DFT results

FeO6TiTl2 (space group R3, #146) was studied in r2SCAN+U, where its nearest-neighbour bond length d(Ti–O) equals 1.89 angstrom, its nearest-neighbour bond length d(Fe–O) equals 2.00 angstrom and its nearest-neighbour bond length d(Tl–O) equals 2.19 angstrom.